compound; symmetry; case; theory; remark; result
RbNaCdO2; -; film, in (001) orientation,, ca. 7 Å thick, in the ordered crystal's own setting; HISS; -; CBM depth below vacuum 1.65 eV
RbCuC2; P42/mmc, tetragonal; neutral vacant carbon site (Va(C)), 32-atom supercell, referenced to the pure elements; r²SCAN+D3(BJ)-ATM; -; formation enthalpy 3.83 eV
Zr4S5SeTe2; Pm, monoclinic; arsenic-on-sulfur substitution (As(S)) (site 5 of 5), substitution level 1/15; optB88-vdW; doubtful: it includes the strain energy of another functional's geometry; substitution energy 2.19 eV
FeCo2; C2/m; (001) surface, 4.0 Å film; SOGGA; -; "density of electronic states g(E) within roughly 0.2 eV on either side of the Fermi level 1.096 states/eV per atom; spin polarization near the Fermi level -72.65 %; maximum site-projected spin moment 2.784 μ_B"
(1 0 0)-oriented SrMgZn surface; P4/nmm, tetragonal; film 9.0 angstroms in thickness; DFT-HSE06; -; calculated VBM–CBM gap 0.00 eV
ZrTaC2; P4/nmm; -; DFT-PBEsol; -; E_f -0.81 eV atom⁻¹
Hf3SnSe6Te2; -; arsenic-on-tellurium substitution (As(Te)) (next to 3 Hf) in a sheet, substitution level 1/6; DFT-PBEsol; -; density of electronic states g(E) within roughly 0.4 eV on either side of the Fermi level 0.218 states/eV per atom
CuAgHfP2; Cm, monoclinic; -; DFT-r2SCAN; -; "ρ 7.953 g cm⁻³; average nearest-neighbor distance ⟨d_NN⟩ 2.442 Å; mean Cu–neighbor distance (4 nearest neighbors) 2.446 Å; mean Ag–neighbor distance (4 nearest neighbors) 2.547 Å"
δ-GaSe; -; cadmium-on-gallium substitution (Cd(Ga)) (site 2 of 4), 12.5% Cd doping; rVV10; doubtful; "net spin magnetisation per cell 0.156 μ_B; maximum site-projected spin moment 0.101 μ_B"
Au2Cu3InSn6; R-3, rhombohedral; -; r²SCAN+SOC; -; density of electronic states g(E) within roughly 0.4 eV on either side of the Fermi level 0.366 states/eV per atom
CdZn5S6; R3, rhombohedral; neutral sulfur self-interstitial (S(i)), 24-atom supercell, referenced to the pure elements; DFT-r2SCAN; -; formation enthalpy 1.72 eV
(11-20)-oriented RbY2TlS4 surface; P-6m2, hexagonal; film 4.0 angstroms in thickness; DFT-r2SCAN; -; surface formation energy 0.52 J/m^2